Computed values

An O atom (bonded to 3 In and 1 Ga; 2.56 Å from the defect) at an O vacancy holding two H (charge 0; as two H on metals; the missing O was bonded to 1 In and 2 Ga; nearest metals Ga at 2.0 Å, In at 2.1 Å, Ga at 2.5 Å, In at 3.0 Å and Ga at 3.4 Å) in amorphous InGaZnO_x (In/Ga/Zn molar ratio 2/3/1) was studied in HSE06 on r²SCAN geometries (remark: such values missed their lab check; a learned potential made the glass), where its quadrupole coupling C_Q of ¹⁷O equals -1.70 MHz. Within PBEsol on HSE06 geometries, the (Ca_Ga + Sn_Ga) complex in gallium nitride (GaN) (charge +1, spin 1/2, about C1 symmetry, nucleus: Ga with 4 N at 1.92 to 1.99 Å, 1.99 Å from the atom with the most spin) (remark: the isotropic part lacks core polarization) is found to have an isotropic ⁶⁹Ga hyperfine coupling a of -53.3 MHz and an axial ⁶⁹Ga hyperfine coupling b (A∥ = a + 2b) of -2.03 MHz. S on N's site next to a vacancy of Al in wurtzite AlN (P63mc) (net spin 1 μB at charge -1 and 0 μB at charge -2) was studied in HSE06 (remark: the carrier changes its orbital on the way; such barriers missed their lab check, and real ones can be far lower), where its classical capture barrier from the configuration-coordinate curves (electron capture at charge -1) equals 1.65 eV, its Marcus capture barrier (electron capture at charge -1) equals 1.78 eV and its Marcus capture barrier (hole capture at charge -2) equals 0.93 eV. migration of the complex of substitutional Nb and a vacancy on Al sites along the Σ3 (112) symmetric tilt grain boundary about [11̄0] in CsCl-structured IrAl was studied in r2SCAN (remark: not checked against measurements; a path might leave an antisite behind), where its migration barrier (along [1-10]) equals 2.96 eV, its migration barrier in the easiest direction minus the bulk's equals -0.93 eV and its migration barrier in the easiest direction minus the bulk's, plus the segregation energy equals -1.43 eV. Within HSE06 on r²SCAN+rVV10 geometries, Ca₄Ti₃O₁₀ in the Ruddlesden-Popper structure ((001) epitaxial film at a biaxial misfit strain of 0%, P21/c phase) (remark: not checked against measurements; the Ruddlesden-Popper cell can't hold tilts that may lower it) is found to have a theoretical band gap of 4.00 eV. Within RPBE//rev-vdW-DF2, the reaction SiH3CH3* → SiH2CH3* + H* on Si-terminated tetragonal WSi2(112) precovered with 8.0 Cl per nm² (1.24 nm² cell) (remark: the layer has a lower arrangement that the search missed; the surface itself rearranges; counts from the reactant's rearranged layer; the top may be too high, as its layer is in a higher form than the reactant's; may include a further rebuilding of the surface; it binds differently on the clean surface) is found to have an energy of the transition state less that on the clean surface, both relative to the gas of 2.18 eV. Within LAK on r²SCAN geometries, heavily doped Si (Fd-3m) with Be substituting for 0.781% of the host atoms (3.9×10²⁰ cm⁻³) (periodic dopants in charge state q = 0, undoped lattice parameters from r2SCAN, w/o SOC) (remark: not checked against measurements) is found to have a number of free holes per dopant of 2. Within HISS, an O vacancy with added N near the interface of amorphous HfO2 on amorphous In2O3 (2.4 Å into the amorphous In2O3 from interface 1) (remark: one site in one model; a lower structure may be missing; includes a wider rearrangement of the stack; not checked against measurements) is found to have a passivation reaction energy (negative if exothermic) exchanging atoms with N2 molecules (Fermi level at mid-gap of amorphous In2O3) of 0.69 eV and a passivation reaction energy (negative if exothermic) from NH3, releasing 3/2 H2 (Fermi level at mid-gap of amorphous In2O3) of 1.92 eV. Within HSE06, interstitial H near the interface of amorphous Al2O3 on ZnO(11-20) (5.5 Å deep on the ZnO side of interface 1, q = +1 bonds to 1 O, q = -1 bonds to 3 Zn) (remark: one site in one model; one charge is only metastable; this method missed its lab check) is found to have a transition level above valence band of ZnO (+1/0) of 4.26 eV, a transition level below conduction band of ZnO (+1/0) of -1.74 eV, a transition level above valence band of amorphous Al2O3 (+1/0) of 4.03 eV, a transition level below conduction band of amorphous Al2O3 (+1/0) of 1.41 eV, a transition level above valence band of ZnO (+1/-1) of 3.16 eV and a transition level below conduction band of ZnO (+1/-1) of -0.64 eV. The band of the C-O stretch of CO bonded to Ru (one mode per cell) at the reacting site after the step CoCp(CO)2 → Co(C5H5)(CO)* + CO* on clean Ru(0001) surface (cell area 1.0 nm²) was studied in r²SCAN+rVV10 (remark: the product may have lower forms), where its mean length of the stretching bonds equals 1.158 Å and its Cartesian force constant between the bond's two atoms (along the bond) equals 93.4 eV/Å². Within harmonic transition-state theory on r²SCAN+rVV10//rev-vdW-DF2, the reaction CoCp2* → Co(cyclo[CCHCHCHCH])(Cp)* + H* on Co/Si-terminated CoSi(100) precovered with 3.8 I per nm² (surface cell area 1.56 nm²) (remark: the same calculation in rev-vdW-DF2 missed its lab check on clean surfaces' barriers; the search may have missed a lower arrangement of the layer; any barrier to entering the layer is left out; the slab's lower magnetic state isn't used; may be too fast, as any rise to the separated fragments isn't counted) is found to have a log10 of the reaction probability per collision from the gas (300 °C, if the layer doesn't block it) of 0.0. A C atom (bonded to 3 H and C; one of 2 alike) of intact adsorbed AlMe2(OiPr) on clean MgO(100) surface (surface coverage 0.71 nm⁻²) was studied in r²SCAN ΔSCF on r²SCAN+rVV10 geometries (remark: not checked against measurements), where its core-level C 1s binding-energy shift (relative to C bonded to 3 H and C in gaseous AlMe2(OiPr)) equals -0.99 eV, its initial-state part of the C 1s shift (relative to C bonded to 3 H and C in gaseous AlMe2(OiPr)) equals -0.07 eV and its final-state (screening) part of the C 1s shift (relative to C bonded to 3 H and C in gaseous AlMe2(OiPr)) equals -0.92 eV. Within rev-vdW-DF2, the reaction Al(CH3)* + H* → Al* + CH4* on Al/Cu-terminated η2-CuAl(001) (axes b < c < a) (remark: this method puts whole depositions too far uphill) is found to have a reaction energy (each species adsorbed separately) of -0.07 eV. SiH₂I₂ on Si-terminated TaSi₂(101̄2) with 15.7 F atoms per nm² preadsorbed (surface cell area 1.53 nm²) was studied in r²SCAN+rVV10//rev-vdW-DF2 (remark: the same calculation in rev-vdW-DF2 missed its lab check on clean surfaces; the surface itself rearranges; it may split as it lands; the layer has a lower arrangement that the search missed; the search may have missed a lower arrangement of the layer; may include a further rebuilding of the surface), where its adsorption energy (negative if bound) equals -0.56 eV. The point defect Mo_In in bixbyite In₂O₃ (Ia3̄, cubic) (charge +1, spin 1, on the In site with 6 O at a mean 2.19 Å, about C2 symmetry, nucleus: In with 6 O at 2.13 to 2.26 Å, 3.38 Å from the atom with the most spin, mean of 2 alike) was studied in r²SCAN on HSE06 geometries, where its quadrupole coupling eQVzz/h of ¹¹⁵In equals 109 MHz and its net spin on the atom (in its Voronoi cell) equals 0.011 electrons. Within harmonic transition-state theory on RPBE//rev-vdW-DF2, Si₂H₆(ads) → SiH₃SiH₂(ads) + H(ads) on Me-amd-precovered (1.9 nm⁻²) Ni/Si-terminated NiSi(111) (1.54 nm² cell, Me-amd: N,N'-dimethylacetamidinate) (remark: an adsorbed state may be short-lived; the layer rearranges into a higher form than its reference, and a lower one may exist; the search may have missed a lower arrangement of the layer; getting through the layer probably has a higher barrier; the reactant is unbound in this method, so this means little) is found to have a log10 of the forward rate constant in s⁻¹ (200 °C) of 9.3, a log10 of the forward rate constant in s⁻¹ (300 °C) of 9.7 and a log10 of the forward rate constant in s⁻¹ (400 °C) of 9.9. Within optB86b-vdW on r²SCAN geometries, migration of the osmium interstitial in nickel silicide (Ni₃Si) (Pm3̄m, cubic) (remark: not checked against measurements; a lower path may be missing) is found to have a migration barrier (within the (010) plane) of 1.07 eV, a migration barrier (in all three dimensions) of 1.34 eV and a solution energy at the highest saddle (against bulk Os) of 5.59 eV. Within PBEsol ΔSCF on r²SCAN+rVV10 geometries, a C atom (bonded to 3 H and C) of intact adsorbed acetic acid on fluorinated anatase TiO2(101), with 5.2 terminal F and 5.2 bridging F per nm² (coverage 0.86 per nm²) (remark: not checked against measurements) is found to have a core-level C 1s binding-energy shift (relative to C bonded to 3 H and C in gaseous AcOH) of 0.03 eV. Within r2SCAN, a Zn atom (bonded to 4 O; 3.69 Å from the defect) (the higher in shift of 2 such) at an O vacancy holding one H (charge -1; as H on metal; the missing O was bonded to 2 In and 2 Zn; nearest metals Zn at 1.8 Å, Zn at 2.0 Å, In at 2.3 Å, In at 2.7 Å and Zn at 3.4 Å) in amorphous indium zinc oxide with an atomic In:Zn ratio of 1:5 (remark: not checked against measurements; a learned potential made the glass; it may ionize in a larger cell; metals trap two of the electrons, and in HSE06 such forms are almost never as stable as charge +1; without the cell's charged background, about 0.2 eV higher per unit of positive charge; with the core hole its sign may differ) is found to have an initial-state Zn 1s binding-energy shift (relative to its element's mean in the defect-free film) of 0.25 eV and an initial-state Zn 1s binding-energy shift (relative to the same atom without the defect) of 0.07 eV. Within r²SCAN+rVV10, Si(OEt)4 adsorbed on Si(111), with one Cl on each top Si atom (molecular adsorbate, areal density 0.87 nm⁻²) is found to have a net Bader charge on the adsorbate of 0.00 e and a vacuum level shift on adsorption of -0.14 eV. Within PBEsol, a single Ru adatom at an A step (with a square microfacet) of Os(0001) is found to have an energy at the step's foot relative to the terrace of -1.475 eV. The (Si_C + Cᵢ) complex in C (Fd3̄m, cubic) (charge +1, spin 1/2, about Cs symmetry, nucleus: Si with 4 C at 1.74 to 1.78 Å, part of the defect, 2.33 Å from the atom with the most spin) was studied in HSE06 (remark: the isotropic part lacks core polarization), where its principal ²⁹Si hyperfine value (smallest in size) equals 0.89 MHz, its principal ²⁹Si hyperfine value (middle in size) equals -2.06 MHz and its principal ²⁹Si hyperfine value (largest in size) equals 2.84 MHz. Hf on Al's site next to Si on Al's site in alpha-Al2O3 (R-3c) (charge -1, spin 1/2, about C3 symmetry, nucleus: O with 3 Al at 1.85 to 1.95 Å and 1 Si at 1.87 Å, 1.87 Å from the atom with the most spin, mean of 3 alike) was studied in HSE06 (remark: this charge is never the stable one), where its principal ¹⁷O hyperfine value (smallest in size) equals -79.7 MHz, its principal ¹⁷O hyperfine value (middle in size) equals -80.4 MHz, its principal ¹⁷O hyperfine value (largest in size) equals -118 MHz and its core-polarization part of the isotropic ¹⁷O hyperfine coupling equals 8.64 MHz. Within r2SCAN, an H that isn't a hydroxyl's at an O vacancy holding one H (charge 0; with one electron trapped on metals) in InGaZnO₄ in the amorphous state (remark: not checked against measurements; a learned potential made the glass; such forms are almost never the stable ones; most sites may ionize in a larger cell; some sites aren't minima in HSE06; some sites ionize in HSE06; some sites have a separate and much higher structure than the next lower charge's) is found to have an isotropic ¹H hyperfine coupling (mean over the 3 sites where it's bonded to 2 In) of 81 MHz, an isotropic ¹H hyperfine coupling (mean over the 3 sites where it's bonded to 1 In and 1 Ga) of 80 MHz, an isotropic ¹H hyperfine coupling (mean over the 6 sites where it's bonded to 1 In and 1 Zn) of 60 MHz and an isotropic ¹H hyperfine coupling (mean over the 6 sites where it's bonded to 2 Zn) of 66 MHz.